Computed values

In the lab, LiBr (Fm-3m) shows a band gap of 7.9 eV. rock-salt LiBr [Fm-3m] was studied in DFT (r2SCAN), where its theoretical VBM–CBM gap equals 6.0 eV.
Measurements on unstrained ZnS (sphalerite, F-43m) find a band gap of 3.6 eV. Within HSE06@PBE, zinc blende ZnS (+3% uniaxial strain along [001]) is found to have a theoretical VBM–CBM gap of 3.3 eV.